DFT results

Q: What does transition-state theory on ωB97M-V//r2SCAN+rVV10 (no better than guessing on published processes) give for the initial uptake of SiH3Cl with no inhibitor on hydrogen-terminated germanium (100) (2×1, one hydrogen per dimer atom) compared to amorphous SiO2 with 4.1 OH groups per square nanometer (precursor at 10 Pa) (remark: r2SCAN+rVV10 missed its lab check on sticking probabilities; first steps on ideal surfaces, not a film's selectivity; one patch of a glass that a learned potential made; the limits are for a further step that takes 1 s or no time; the slab has a lower form; this approach missed its lab check on selectivity)?
A: The lower limit of log10 of the uptake rate on H-terminated Ge over that on SiO2 (400 °C) is -6.4, the lower limit of log10 of the uptake rate on H-terminated Ge over that on SiO2 (500 °C) is -5.4, the upper limit of log10 of the uptake rate on H-terminated Ge over that on SiO2 (400 °C) is -5.2 and the upper limit of log10 of the uptake rate on H-terminated Ge over that on SiO2 (500 °C) is -4.3.